Computed values

With transition-state theory on ωB97M-V//r²SCAN+rVV10, we obtain for the reaction O-H* + HfI4 → O-HfI3* + HI at a full inhibitor layer of (dimethylamino)trimethylsilane (bound by SiMe3(NMe2) + H* → SiC3H9* + C2H7N; 2.8 per nm²) on amorphous SiO2 with 4.1 OH per nm² (1.45 nm² cell, gas at 10 Pa) (remark: not checked against measurements; an unconfirmed saddle; one patch of a glass that a learned potential made; the slab has a lower form; with estimated vibrations) a Arrhenius activation energy of the reaction from the adsorbed state (250 °C) of 1.70 eV, a log10 of the rate constant of the reaction from the adsorbed state in s⁻¹ (250 °C) of -3.4, a log10 of the reverse rate constant in s⁻¹ (250 °C) of 7.3 and a log10 of the reaction probability per collision (250 °C) of -16.9.
Calculations on the reaction Ru(tmm)(CO)3 → C7H5O3Ru* + H* (by C-H scission, and then H2O leaves to the gas, taking the surface's OH with it; Ru(tmm)(CO)3 = tricarbonyl(trimethylenemethane)ruthenium) on OH-covered wurtzite CoO(0001) (5.7 bridging OH/nm²) as a model for the native oxide on Co (1.40 nm² cell, gas at 10 Pa) with transition-state theory on r²SCAN+rVV10 (remark: this method missed its lab check on sticking probabilities; a lower path may exist; with estimated vibrations) yield a Arrhenius activation energy of the reaction from the adsorbed state (250 °C) of 0.83 eV, a log10 of the prefactor of the reaction from the adsorbed state in s⁻¹ (250 °C) of 12.5, a log10 of the rate constant of the reaction from the adsorbed state in s⁻¹ (250 °C) of 4.5, a log10 of the reverse rate constant in s⁻¹ (250 °C) of 8.7 and a log10 of the reaction probability per collision (250 °C) of -11.5.
With transition-state theory on HSE06-D3(BJ)//r²SCAN+rVV10, we obtain for the reaction Ru(cymene)(chd) → Ru(cymene)* + chd (Ru(cymene)(chd) = (1,3-cyclohexadiene)(p-cymene)ruthenium) on a-WO<sub>3</sub> with 4.1 OH/nm² (W native oxide model) (1.46 nm² cell, gas at 10 Pa) (remark: r2SCAN+rVV10 missed its lab check on sticking probabilities; a lower path may exist; an electron probably moves on adsorption; an upper limit; from a constrained structure, not a true saddle; its electronic state is in doubt; one patch of a glass that a learned potential made; the adsorbed molecule is an ion; with estimated vibrations) a Arrhenius activation energy of the reaction from the adsorbed state (250 °C) of 2.06 eV and a log10 of the rate constant of the reaction from the adsorbed state in s⁻¹ (250 °C) of -6.3.
With transition-state theory on rev-vdW-DF2//r²SCAN+rVV10, we obtain for the reaction Hf(NMe2)4 → C8H23HfN4* + H* (by C-H scission, on the surface's metal atoms; Hf(NMe2)4 = tetrakis(dimethylamido)hafnium) on (2×1) oxygen-covered Mo(110) surface (½ ML in threefold sites) (1.12 nm² cell, gas at 10 Pa) (remark: this method missed its lab check on sticking probabilities; a lower path may exist; crowded by its periodic images; other bonds change too; the adsorbed molecule has a nearly broken bond; with estimated vibrations) a Arrhenius activation energy of the reaction from the adsorbed state (250 °C) of 0.75 eV and a log10 of the rate constant of the reaction from the adsorbed state in s⁻¹ (250 °C) of 5.4.
With transition-state theory on r²SCAN+rVV10, we obtain for the reaction HfCp(NMe2)3 → C11H22HfN3* + H* (by C-H scission; HfCp(NMe2)3 = (cyclopentadienyl)tris(dimethylamido)hafnium) at a full inhibitor layer of ethanethiol (bound by EtSH → C2H5S* + ½ H2; 6.3 per nm²), less one molecule per cell, on bare (0001) face of ruthenium (1.57 nm² cell, gas at 10 Pa) (remark: not checked against measurements; an unconfirmed saddle; the inhibitors move aside, over an unknown barrier; with estimated vibrations) a Arrhenius activation energy of the reaction from the adsorbed state (250 °C) of 1.83 eV, a log10 of the prefactor of the reaction from the adsorbed state in s⁻¹ (250 °C) of 8.4, a log10 of the rate constant of the reaction from the adsorbed state in s⁻¹ (250 °C) of -9.2 and a log10 of the reaction probability per collision (250 °C) of -22.0.
With transition-state theory on ωB97M-V//r²SCAN+rVV10, we obtain for the reaction [C4H8O]H* + Ru(EtCp)2 → [C4H8O]Ru(EtCp)* + EtCpH (Ru(EtCp)2 = bis(ethylcyclopentadienyl)ruthenium) at a full inhibitor layer of butanal (bound by butanal + H* → C4H9O*; 3.0 per nm²) on hydroxylated m-ZrO<sub>2</sub>(-111) with 4.5 bridging OH/nm² (1.33 nm² cell, gas at 10 Pa) (remark: not checked against measurements; from a constrained structure, not a true saddle; with estimated vibrations) a Arrhenius activation energy of the reaction from the adsorbed state (250 °C) of 2.30 eV, a log10 of the rate constant of the reaction from the adsorbed state in s⁻¹ (250 °C) of -9.7, a log10 of the reverse rate constant in s⁻¹ (250 °C) of 8.9 and a log10 of the reaction probability per collision (250 °C) of -20.7.
Calculations on the reaction N-H* + MoCl5 → N-MoCl4* + HCl at a full inhibitor layer of acetylacetone (enol) (bound by Hacac + NH2* → C5H7O2* + NH3; 3.4 per nm²), less one molecule per cell, on amorphous Si<sub>3</sub>N<sub>4</sub>, surface groups: 4.3 NH<sub>2</sub>/nm² + 4.3 NH/nm² (1.16 nm² cell, gas at 10 Pa) with transition-state theory on optB88-vdW//r²SCAN+rVV10 (remark: not checked against measurements; from a constrained structure, not a true saddle; its edge-sharing tetrahedra may be unusually reactive; one patch of a glass that a learned potential made; the slab has a lower form; the true top may be higher; with estimated vibrations) yield a Arrhenius activation energy of the reaction from the adsorbed state (400 °C) of 1.74 eV, a log10 of the rate constant of the reaction from the adsorbed state in s⁻¹ (400 °C) of 0.2 and a log10 of the reaction probability per collision (400 °C) of -7.3.
With transition-state theory on rev-vdW-DF2//r²SCAN+rVV10, we obtain for the reaction [C2H5O]* + MoOCl4 → Cl* + [C2H5O]MoOCl3 at a full inhibitor layer of ethanol (bound by EtOH + OH* → C2H5O* + H2O; 5.4 per nm²), less one molecule per cell, on non-crystalline Al<sub>2</sub>O<sub>3</sub> with 7.2 surface OH groups per square nanometer (1.11 nm² cell, gas at 10 Pa) (remark: not checked against measurements; an unconfirmed saddle; one patch of a glass that a learned potential made; the slab has a lower form; with estimated vibrations) a Arrhenius activation energy of the reaction from the adsorbed state (400 °C) of 0.64 eV, a log10 of the rate constant of the reaction from the adsorbed state in s⁻¹ (400 °C) of 8.4 and a log10 of the reaction probability per collision (400 °C) of -3.6.
Calculations on the reaction [C2H5O]* + HfCp2Me2 → Me* + [C2H5O]Hf(C5H5)2Me (HfCp2Me2 = bis(cyclopentadienyl)dimethylhafnium) at a full inhibitor layer of ethanol (bound by EtOH → C2H5O* + ½ H2; 6.7 per nm²), less one molecule per cell, on bare (110) face of tungsten (1.48 nm² cell, gas at 10 Pa) with transition-state theory on optB88-vdW//r²SCAN+rVV10 (remark: not checked against measurements; a higher saddle may lie on the way; an inhibitor lifts off the surface, over an unknown barrier; from a constrained structure, not a true saddle; includes a rearrangement of the surface; the reference layer relaxed to a lower form; the top may be a constrained point on the way into the layer; with estimated vibrations) yield a Arrhenius activation energy of the reaction from the adsorbed state (250 °C) of 2.21 eV, a log10 of the rate constant of the reaction from the adsorbed state in s⁻¹ (250 °C) of -11.3, a log10 of the reverse rate constant in s⁻¹ (250 °C) of -11.1 and a log10 of the reaction probability per collision (250 °C) of -22.5.
With transition-state theory on r²SCAN+rVV10, we obtain for the reaction HfCl4 → HfCl3* + Cl* at a full inhibitor layer of aniline (bound by aniline → C6H6N* + ½ H2; 4.3 per nm²) on bare NiAl(110) (0.92 nm² cell, gas at 10 Pa) (remark: not checked against measurements; the inhibitors move aside, over an unknown barrier; the top may be a constrained point on the way into the layer; with estimated vibrations) a Arrhenius activation energy of the reaction from the adsorbed state (250 °C) of 1.20 eV, a log10 of the prefactor of the reaction from the adsorbed state in s⁻¹ (250 °C) of 12.5, a log10 of the rate constant of the reaction from the adsorbed state in s⁻¹ (250 °C) of 0.9, a log10 of the reverse rate constant in s⁻¹ (250 °C) of 8.6 and a log10 of the forward rate per site in s⁻¹, ignoring the reverse reaction (250 °C) of -8.4.
Calculations on the reaction MoCl5 → MoCl4* + Cl* at a full inhibitor layer of trimethoxy(propyl)silane (bound by Si(nPr)(OMe)3 + H* → SiC5H13O2* + CH4O; 2.0 per nm²) on non-crystalline TiO<sub>2</sub> with 4.1 surface OH groups per square nanometer (1.46 nm² cell, gas at 10 Pa) with transition-state theory on rev-vdW-DF2//r²SCAN+rVV10 (remark: not checked against measurements; from a constrained structure, not a true saddle; one patch of a glass that a learned potential made; the true top may be higher; with estimated vibrations) yield a Arrhenius activation energy of the reaction from the adsorbed state (400 °C) of 0.03 eV, a log10 of the rate constant of the reaction from the adsorbed state in s⁻¹ (400 °C) of 11.0, a log10 of the reverse rate constant in s⁻¹ (400 °C) of 8.2 and a log10 of the forward rate per site in s⁻¹, ignoring the reverse reaction (400 °C) of 2.5.
With transition-state theory on r²SCAN+rVV10, we obtain for the reaction O-H* + Ti(NMe2)4 → O-Ti(NMe2)3* + HNMe2 (Ti(NMe2)4 = tetrakis(dimethylamido)titanium) on amorphous HfO2 with 6.7 OH per nm² (1.19 nm² cell, gas at 10 Pa) (remark: this method missed its lab check on sticking probabilities; includes a rearrangement of the surface; one patch of a glass that a learned potential made; other bonds change too) a Arrhenius activation energy of the reaction from the adsorbed state (250 °C) of 0.04 eV, a log10 of the prefactor of the reaction from the adsorbed state in s⁻¹ (250 °C) of 12.6 and a log10 of the rate constant of the reaction from the adsorbed state in s⁻¹ (250 °C) of 12.2.